HSE run on Ba₂CaCuSb₂F₁₄ (C2/c, monoclinic) finished: calculated smallest valence-to-conduction band separation at the same k-point = 4.18 eV, calculated band gap in the presence of spin-orbit coupling = 4.18 eV
r2SCAN+rVV10 run on Rb₂YBiS₄ (P2/m, monoclinic) finished: Y–S nearest-neighbor distance = 2.77 Å, Bi–S nearest-neighbor distance = 2.84 Å, Rb–S nearest-neighbor distance = 3.27 Å
r²SCAN run on Ba₂AgIn₃Ge₄ (P4̄m2, tetragonal) finished: bulk resistivity times mean free path along the axis where the product is largest = 104 ×10⁻¹⁶ Ω m²
r2SCAN+rVV10 run on Na₂PtBr₅ (Cmcm, orthorhombic) finished: 5d-projected local density of states at the Fermi level per eV per platinum atom = 0.21, 4p-projected local density of states at the Fermi level per eV per bromine atom = 0.051